First-principles data

crystal  symmetry  system  theory  remark  result
BaGe2Sb2  C2/m  -  SevenNet-0 (machine-learned potential)  -  bulk modulus B0 28 GPa
Ga4PAsSb2  Cm  Si substituting for P (site 1 of 2), 1 in 4  r2SCAN  -  unit-cell edge length a 13.73 Å; b lattice parameter 4.095 Å; c lattice constant 14.44 Å; average nearest-neighbor distance at the 4-coordinate dopant site 2.399 Å; per-atom volume change ΔV/V0 0.357 %
Sn2Pt2SSe7  Cm  nanosheet, layer count 1  r2SCAN  doubtful  ionisation energy 5.87 eV
MnCo6P4  P-6m2  Ni substituting for Co (11-fold site), 5.56% Ni  PBEsol  -  electronic DOS in a window of about ±0.4 eV centered on the Fermi energy 0.597 states/eV per atom; near-EF spin polarization -29.26 %; cell spin magnetic moment 12.55 μ_B; largest local spin magnetic moment μ_spin 3.515 μ_B
Cd3Sn3WO12  R3  -  r2SCAN+D3(BJ)  -  theoretical maximum gap around the Fermi energy 2.094 eV; theoretical highest occupied to lowest unoccupied eigenvalue gap 2.094 eV
Sr6Zn5Al (1 0 0)  Cmmm  8.1 Å thin film  PBEsol  -  E_vac − EF 2.85 eV
Sn2Te5 (0 1 0)  C2/m  8.6 Å thin film  PBEsol  -  E_surf 0.38 J/m²
CuIrS2  C2/m  (100) surface, 11.7 Å film  HSE06  -  ionisation energy 4.50 eV
IrAl6Si2  P-62m  -  r2SCAN+SOC  -  formation energy -0.26 eV atom⁻¹
BaCa2LaCu  P4/mmm  neutral point defect V(Ba), 30-atom simulation cell  PBEsol  -  electronic DOS in a window of about ±0.4 eV centered on the Fermi energy 1.172 states/eV per atom
V4ZnC2S  P-6m2  neutral point defect C(S), 32-atom cell, μi = μi(pure element)  BEEF-vdW  -  defect formation energy 1.22 eV
Zr2Fe3Si  P63/mmc  -  PBEsol+DMFT  -  largest long-lived d-shell local moment in the paramagnetic state 0.896 μ_B; maximum instantaneous local moment of a d shell 1.946 μ_B
CsAlCl4  Pnma  neutral point defect V(Al), 24-atom simulation cell  LDA  -  cell spin magnetic moment 1.002 μ_B; largest local spin magnetic moment μ_spin 0.365 μ_B
TaNbC  P3m1  neutral point defect Ta(Nb), 27-atom simulation cell  r2SCAN  -  electronic DOS in a window of about ±0.4 eV centered on the Fermi energy 0.282 states/eV per atom
Ba2SrIn2As2P2  Cm  -  r2SCAN0  -  theoretical VBM–CBM gap 1.83 eV
TiRh2  -  (010) film, about 12 Å thick  HSE06  -  electronic DOS in a window of about ±0.2 eV centered on the Fermi energy 0.591 states/eV per atom
Ca2AuZn3  Cm  -  PET-OMat-S (machine-learned potential)  -  volume 21.6 Å^3/atom
Cd4HgTe5 (1 0 0)  I-4m2  9.2 Å thin film  rev-vdW-DF2  doubtful: it includes the strain energy of another functional's geometry  E_surf 0.29 J/m²
Y2Pt4InGa (10-10)  P-3m1  7.7 Å thin film  PBEsol  -  E_surf 1.79 J/m²
NbW2ReSe8  Imm2  neutral Re-on-Se antisite (site 1 of 4), 24-atom cell  rVV10  doubtful  cell spin magnetic moment 0.215 μ_B; largest local spin magnetic moment μ_spin 0.106 μ_B
delafossite LaCuO2  R-3m  Al substituting for Cu, 1 in 8  r2SCAN+D4  -  theoretical maximum gap around the Fermi energy 1.305 eV; theoretical highest occupied to lowest unoccupied eigenvalue gap 1.305 eV
NiAgSe3  -  (010)-cut slab, slab thickness of about 12 Å, indexed in the ordered cell, Se atoms nearest the surface replaced with S  r2SCAN  doubtful  E_vac − EF 5.58 eV
Mo3Al8  C2/m  Li substituting for Al (site 4 of 4), 1 in 24  r2SCAN  -  electronic DOS in a window of about ±0.4 eV centered on the Fermi energy 0.281 states/eV per atom
AuZn5 (0 0 1)  P21/m  11.3 Å thin film  HSE06  -  E_vac − EF 4.50 eV